{"compound": "amorphous InGaZnO4 with a low mass density of 4.75 g cm⁻³", "system": "O atom (bonded to 2 In, 1 Ga and 1 Zn at 1.85 to 2.31 Å), non-defective cell, melt-quench realization 4", "method": "HSE06 on r2SCAN geometries", "remark": "such values missed their lab check; a learned potential made the glass", "¹⁷O quadrupole coupling C_Q (eQV_zz/h) [MHz]": 2.53}
{"compound": "gaseous Mo(vinyl)F4", "system": "name: tetrafluoro(vinyl)molybdenum", "method": "ωB97M-V//ωB97X-D3(BJ)", "remark": "not checked against measurements", "adiabatic IE [eV]": 9.24}
{"compound": "alpha-Al2O3", "space_group": "No. 167", "system": "P_Al center, charge -1, spin 1/2, about C3 symmetry, nucleus: O with 4 Al at 1.87 to 1.98 Å, 2.9 Å from the atom with the most spin, mean of 3 alike", "method": "r2SCAN on HSE06 geometries", "remark": "in a test radical the isotropic part was over 25% off the all-electron value", "Fermi contact hyperfine coupling a_iso of ¹⁷O [MHz]": -16.7, "axial component of the ¹⁷O hyperfine tensor, (A∥ − A_iso)/2 [MHz]": -3.42}
{"compound": "clean Si(001)-(2×1) surface", "system": "reaction C2H2(g) → C2H2* (addition to dangling bonds; one C atom bonds to each site) at the two atoms of one dimer (bare Si and bare Si), surface supercell of 2.36 nm²", "method": "r2SCAN+rVV10", "remark": "not checked against measurements", "reaction energy relative to the separated reactants [eV]": -3.03}
{"compound": "electron-attachment-induced cleavage of vapor-phase CFCl2I into neutral CFClI and the atomic chlorine anion", "method": "CCSD(T)//ωB97X-D3(BJ)", "remark": "not checked against measurements", "thermochemical reaction threshold ΔE(0 K) [eV]": -0.39}
{"compound": "the reaction Ru(cymene)(chd)* + O* → Ru(cyclo[CH2CHCHCHCHCH])(cymene)* + OH* on Ru(10-11)", "system": "chd: 1,3-cyclohexadiene, cymene: p-cymene", "method": "rev-vdW-DF2", "remark": "this method missed its lab check", "reaction barrier referenced to the separately adsorbed reactants [eV]": 1.86}
{"compound": "In-Ga-Zn oxide (amorphous, 5:1:3 metal atomic ratio)", "system": "In atom (neighbours O at 2.06, 2.13 and 2.17 Å; nearest metal Zn at 2.71 Å; 2.14 Å from the defect) with the most spin in its sphere at an O vacancy holding one H (charge 0; as H on metal; the missing O was bonded to 2 In, 1 Ga and 1 Zn; nearest metals Ga at 2.0 Å, In at 2.1 Å, In at 2.2 Å, Zn at 2.4 Å and In at 3.4 Å)", "method": "HSE06 on r2SCAN geometries", "remark": "a learned potential made the glass; this form is never the stable one in HSE06", "s-channel spin population in the atom's projector augmented-wave sphere [electrons]": 0.194, "p-projected spin density integrated over the atomic PAW sphere [electrons]": 0.106, "spin-up minus spin-down d occupation in the atom's PAW sphere [electrons]": 0.000}
{"compound": "gaseous GeH⁻", "system": "triplet, anion of: germylidyne radical", "method": "ωB97X-D3(BJ)", "zero-point energy [eV]": 0.108, "harmonic vibrational frequency [1/cm]": 1750}
{"compound": "anatase TiO2 with 4 Al for Ti and 2 O vacancies in 8 formula units", "system": "lowest arrangement found, stress-free, space group P1", "method": "r2SCAN+rVV10", "remark": "not checked against measurements; the anatase cell is probably only metastable; the anatase cell is partly reconstructed", "Al effective coordination number": 4.7, "maximum Al displacement from the ideal position [Å]": 0.60, "maximum O displacement from the ideal position [Å]": 1.20}
{"compound": "wurtzite CdS", "system": "Cu_i center, chemical potentials referenced to the elemental phases", "method": "rev-vdW-DF2 with HSE06 band edges", "remark": "a lower state may be missing; not checked against measurements", "formation energy with the Fermi level at midgap [eV]": 0.72, "most stable charge state with the Fermi level at midgap [e]": 1}
{"compound": "quartz (SiO2)", "space_group": "No. 154", "system": "Sn_Si–B_Si center, q = 0, S = 1/2, approximately C1 symmetry", "method": "HSE06", "sum of B atomic spin populations [electrons]": -0.02, "sum of O atomic spin populations [electrons]": 1.02, "sum of Si atomic spin populations [electrons]": 0.00, "sum of Sn atomic spin populations [electrons]": 0.00}
{"compound": "Al3Y", "space_group": "P63/mmc", "system": "Y vacancy", "method": "LAK + defect scattering theory", "remark": "not checked against measurements", "isotropic average of the dilute-limit defect resistivity per at.% [μΩ cm per at.%]": 30.7}
{"compound": "In-Ga-Zn oxide (amorphous, 4:2:3 metal atomic ratio)", "system": "O atom (bonded to 3 In; 2.50 Å from the defect) at an O vacancy holding one H (charge -1; as H on metal; the missing O was bonded to 1 In, 1 Ga and 1 Zn; nearest metals Ga at 1.4 Å, In at 1.8 Å, Zn at 2.2 Å, In at 3.2 Å and Zn at 3.3 Å)", "method": "HSE06 on r2SCAN geometries", "remark": "such values missed their lab check; a learned potential made the glass; it may ionize in a larger cell; metals trap two of the electrons, and in HSE06 such forms are almost never as stable as charge +1", "¹⁷O quadrupole coupling C_Q (eQV_zz/h) [MHz]": 6.58}
{"compound": "CaF2", "space_group": "Fm-3m", "system": "O on F's site next to interstitial H, charge 0, atom: Ca with 7 F at 2.32 to 2.43 Å, 1 H at 2.33 Å and 1 O at 2.40 Å, 2.3 Å from the defect", "method": "HSE06 ΔSCF on r2SCAN geometries", "remark": "such values missed their lab check, which had only other elements", "ΔE_B(Ca 2p) relative to the perfect crystal [eV]": -0.21}
{"compound": "gas-phase reaction Ga(iBu)3 → Ga(iBu)2 + iBu", "method": "a collision-limit estimate on r2SCAN-D4//PBE0-D3(BJ)", "remark": "not checked against measurements", "upper limit of log10 k∞ (k∞ in s⁻¹) at 200 °C": -9.0, "upper limit of log10 k∞ (k∞ in s⁻¹) at 300 °C": -3.6, "upper limit of log10 k∞ (k∞ in s⁻¹) at 400 °C": 0.2}
{"compound": "amorphous In-Ga-Zn oxide (In:Ga:Zn = 1:1:4)", "system": "Ga atom (neighbours O at 1.85, 1.86, 1.87 and 1.90 Å; nearest metal Zn at 3.07 Å), defect-free, quenched sample 2", "method": "r²SCAN", "remark": "not checked against measurements; a learned potential made the glass", "initial-state gallium 1s core-electron binding energy minus its mean value in the film without defects [eV]": -0.06}
{"compound": "AlH2(CH3) on the Al-terminated (110) surface of Al3Ti", "method": "r2SCAN+rVV10//rev-vdW-DF2", "remark": "the same calculation in rev-vdW-DF2 missed its lab check", "adsorption energy E_ads (negative = bound) [eV]": -2.22, "formation energy relative to Al(s), CH4(g) and H2(g) [eV]": -0.47}
{"compound": "product complex of the vapor-phase ligand redistribution NbF5 + AlH3 → NbHF4 + AlH2F", "system": "S = 0", "method": "ωB97X-D3(BJ)", "r(Nb–F) of the scissile bond [Å]": 3.90, "MBO(Nb–F) for the bond broken during the reaction": 0.00, "r(Al–H) of the scissile bond [Å]": 3.56, "MBO(Al–H) for the bond broken during the reaction": 0.00, "distance between the Nb and H atoms that become bonded in the reaction [Å]": 1.71, "Nb-H MBO (bond formed on reaction)": 0.98}
{"compound": "bare Mo(110) slab", "system": "C atom (bonded to 2 H and 2 C; 3.4 Å above the adsorbate-free surface's top heavy atom; one of 3 alike) of intact adsorbed HexSH, at a coverage of 0.89/nm²", "method": "r2SCAN on r2SCAN+rVV10 geometries", "remark": "at best metastable, as a reacted form is lower", "ground-state q_Bader(C) [e]": -0.01, "atoms-in-molecules (AIM) charge on C with the core vacancy present and its charge counted [e]": -1.11, "increase in the adsorbate's Bader electron population with the core hole (an overestimate of the charge transfer)": 0.45, "initial-state ΔBE(C 1s) range across like atoms (max − min) [eV]": 0.09}
{"compound": "anatase TiO2", "system": "(001) film strained 50% of the way to the lattice of LaNiO3, space group I41/amd, the ideal anatase cell's axes a ≤ b", "method": "LDA", "remark": "not checked against measurements", "cell length a [Å]": 3.751, "b-axis length [Å]": 3.751, "lattice parameter c [Å]": 9.429, "unit-cell volume per formula unit (V/Z) [Å^3]": 33.16}
{"compound": "head-to-tail 90° (011) wall in oIII-phase (Pca21) HfO2", "system": "a twin that exchanges b and c, by the operation (a,c,-b)", "method": "r2SCAN+rVV10", "remark": "not checked against measurements", "calculated energy gap (of a single domain, on the supercell's k-mesh) [eV]": 4.96, "calculated energy gap (with the walls, on the supercell's k-mesh) [eV]": 4.49, "valence-band offset relative to a single domain [eV]": 0.07, "ΔE_CBM (vs. single domain) [eV]": -0.40, "size of the potential step across the wall [eV]": 0.38}
{"compound": "the gas-phase dissociative ionization e⁻ + SiOCl2 → SiOCl⁺ + Cl + 2 e⁻", "method": "CCSD(T)//ωB97X-D3(BJ)", "remark": "not checked against measurements", "thermochemical reaction threshold ΔE(0 K) [eV]": 13.56}
{"compound": "MgF2 in its bulk form", "space_group": "P42/mnm", "system": "etch reaction MgF2(s) + TMEDA(g) → MgF2(TMEDA)(g) (TMEDA = tetramethylethylenediamine)", "method": "r2SCAN+rVV10", "overall reaction energy per removed atom [eV]": 2.07}
{"compound": "SiHCl on Co(0001)", "method": "r2SCAN+rVV10//rev-vdW-DF2", "remark": "the same calculation in rev-vdW-DF2 missed its lab check; some starts fell apart, so it may be short-lived", "formation energy relative to SiH4(g), HCl(g) and H2(g) [eV]": -1.90}